compound & system & functional & remark & change in vacuum level on adsorption (after minus before) [eV] \\
\hline
hydroxylated wurtzite ZnO(10-10), with 3.0 terminal OH, 3.0 bridging OH and 3.0 H2O per nm² & adsorbed product of the step O-H* + TiCl4 → O-TiCl3* + HCl, coverage 0.75 per nm² & r2SCAN on r2SCAN+rVV10 geometries & the product may have lower forms & 1.31 \\